Computed values

Compound, System, Functional, Remark, Ionization potential (IP) [eV]
ordered GaTe₀.₅Se₀.₅, atomically thin sheet, rev-vdW-DF2, doubtful, 5.64